Computed values

crystal; symmetry; system; theory; remark; ¹⁷O NQCC [MHz]; atomic spin population (Voronoi partitioning) [electrons]
monoclinic HfO₂; P2₁/c, monoclinic; As_Hf defect, charge 0, spin 1/2, about C1 symmetry, nucleus: O with 1 As at 1.81 Å and 2 Hf at 2.12 to 2.14 Å, 1.81 Å from the atom with the most spin; r²SCAN on HSE06 geometries; this charge is never the stable one; -5.43; 0.049
α-quartz SiO2; P3221; P on Si's site next to interstitial H, charge +1, spin 1/2, about C1 symmetry, nucleus: O with 1 P at 1.51 Å and 1 Si at 1.65 Å, 1.51 Å from the atom with the most spin; r²SCAN on HSE06 geometries; this charge is never the stable one; -7.21; 0.102